{"formula": "Hf2ZrTaS8", "sg": "No. 10", "case": "neutral Zr-on-Hf antisite (ZrHf) (site 1 of 2), 24-atom host supercell", "xc": "GAM", "near-Fermi-level density of states (DOS, window half-width ≈ 0.4 eV) [states/eV per atom]": 0.304}
{"formula": "CuAl3", "sg": "No. 139", "case": "Al-site Hg (HgAl) (site 1 of 2), 1 of 24 replaced", "xc": "DFT-PBEsol", "near-Fermi-level density of states (DOS, window half-width ≈ 0.4 eV) [states/eV per atom]": 0.364}
{"formula": "Ir8Ni", "sg": "No. 71", "xc": "DFT-HSE06", "near-Fermi-level density of states (DOS, window half-width ≈ 0.4 eV) [states/eV per atom]": 0.811}
{"formula": "WRhNi2", "sg": "P4/mmm", "xc": "HISS", "near-Fermi-level density of states (DOS, window half-width ≈ 0.4 eV) [states/eV per atom]": 0.727}
{"formula": "A15 Ta3Au", "sg": "No. 223", "case": "Ta-site Ag (AgTa), 1 of 24 replaced", "xc": "DFT-r2SCAN", "remark": "doubtful: the average over energy may be far from the value at the Fermi level itself, and can even change the other way", "near-Fermi-level density of states (DOS, window half-width ≈ 0.4 eV) [states/eV per atom]": 0.919}
{"formula": "CrCo2In", "sg": "No. 225", "case": "In-site Tl (TlIn), 1 of 8 replaced", "xc": "DFT-r2SCAN", "near-Fermi-level density of states (DOS, window half-width ≈ 0.4 eV) [states/eV per atom]": 1.060, "spin polarization ratio near the Fermi energy [%]": 11.96, "total spin moment per cell [Bohr magnetons]": 30.04, "largest local magnetic moment (spin contribution) [Bohr magnetons]": 2.296}
{"formula": "Ta3MoAs4P4", "sg": "No. 8", "xc": "optB88-vdW", "near-Fermi-level density of states (DOS, window half-width ≈ 0.4 eV) [states/eV per atom]": 0.300}
{"formula": "SrPd4In", "sg": "No. 216", "xc": "BEEF-vdW", "near-Fermi-level density of states (DOS, window half-width ≈ 0.4 eV) [states/eV per atom]": 0.462}
{"formula": "La2ZnGa3Al4", "sg": "No. 115", "xc": "DFT-PBEsol", "near-Fermi-level density of states (DOS, window half-width ≈ 0.4 eV) [states/eV per atom]": 0.410}
{"formula": "Co6PdNi", "sg": "No. 156", "xc": "HSE12s", "near-Fermi-level density of states (DOS, window half-width ≈ 0.4 eV) [states/eV per atom]": 0.335, "spin polarization ratio near the Fermi energy [%]": -35.11, "largest local magnetic moment (spin contribution) [Bohr magnetons]": 2.267}
{"formula": "TiAuAl2", "sg": "No. 123", "case": "neutral vacancy on the Al sublattice (VAl), 32-atom host supercell", "xc": "v2-sregTM", "near-Fermi-level density of states (DOS, window half-width ≈ 0.4 eV) [states/eV per atom]": 0.538}
{"formula": "Mo3SnS6Se2", "sg": "No. 156", "case": "neutral vacancy on the Mo sublattice (VMo) (site 3 of 3), 36-atom host supercell", "xc": "DFT-HSE06", "near-Fermi-level density of states (DOS, window half-width ≈ 0.4 eV) [states/eV per atom]": 0.138}
{"formula": "CmSe2", "sg": "No. 129", "xc": "DFT (LDA)", "near-Fermi-level density of states (DOS, window half-width ≈ 0.4 eV) [states/eV per atom]": 0.275, "largest local magnetic moment (spin contribution) [Bohr magnetons]": 6.621}
{"formula": "Ca3Cu2Ga9", "sg": "Immm", "case": "Si substituting for Ga (6-fold site), 2.78% Si", "xc": "DFT-PBEsol", "near-Fermi-level density of states (DOS, window half-width ≈ 0.4 eV) [states/eV per atom]": 0.297}
{"formula": "La2Pd3AuAs4", "sg": "No. 115", "xc": "optPBE-vdW", "near-Fermi-level density of states (DOS, window half-width ≈ 0.4 eV) [states/eV per atom]": 0.385}
{"formula": "Nb5Tl", "sg": "No. 65", "xc": "HISS+SOC", "near-Fermi-level density of states (DOS, window half-width ≈ 0.4 eV) [states/eV per atom]": 0.620}
{"formula": "La2SnGe2", "sg": "No. 127", "case": "Sn-site Al (AlSn), 1 of 6 replaced", "xc": "rMS-RPBEl", "near-Fermi-level density of states (DOS, window half-width ≈ 0.4 eV) [states/eV per atom]": 0.447}
{"formula": "fluorite-type platinum dialuminide", "sg": "No. 225", "case": "Pt-site In (InPt), 1 of 16 replaced", "xc": "MS0", "near-Fermi-level density of states (DOS, window half-width ≈ 0.4 eV) [states/eV per atom]": 0.358}
{"formula": "HfRh4Zn2Si", "sg": "P4/mmm", "case": "Sb substituting for Si, 1 in 4", "xc": "optPBE-vdW", "near-Fermi-level density of states (DOS, window half-width ≈ 0.4 eV) [states/eV per atom]": 0.286}
{"formula": "Y4SeS2", "sg": "R-3m", "case": "P substituting for S, 1 in 8", "xc": "r2SCAN+SOC", "near-Fermi-level density of states (DOS, window half-width ≈ 0.4 eV) [states/eV per atom]": 0.540}
{"formula": "Ti5Si3N", "sg": "P63/mcm", "case": "neutral N-on-Si antisite, 36-atom cell", "xc": "r2SCAN+D3(BJ)-ATM", "near-Fermi-level density of states (DOS, window half-width ≈ 0.4 eV) [states/eV per atom]": 0.485}
{"formula": "ScMnFe2C", "sg": "No. 123", "xc": "DFT-HSE06", "near-Fermi-level density of states (DOS, window half-width ≈ 0.4 eV) [states/eV per atom]": 0.344, "spin polarization ratio near the Fermi energy [%]": -15.22, "largest local magnetic moment (spin contribution) [Bohr magnetons]": 3.137}
{"formula": "Nb2CSb", "sg": "No. 166", "xc": "optB88-vdW", "near-Fermi-level density of states (DOS, window half-width ≈ 0.4 eV) [states/eV per atom]": 0.650}
{"formula": "Ir3PtGe4", "sg": "No. 6", "case": "neutral vacancy on the Ir sublattice (VIr) (site 1 of 3), 32-atom host supercell", "xc": "DFT-r2SCAN", "near-Fermi-level density of states (DOS, window half-width ≈ 0.4 eV) [states/eV per atom]": 0.298}